First-principles data

Neutral interstitial H in Al1 Ga3 In3 Sb7 in #8 (42-atom host supercell) was studied in DFT-PBEsol (remark: doubtful), where its total spin moment ms of the cell equals 0.375 μB and its largest on-site spin moment equals 0.018 μB. Within HSE12s, Ga1 Ir2 Si1 Y1(100) surface in #129 (slab thickness = 4.1 Å) (remark: doubtful) is found to have a work function φ of 4.21 eV.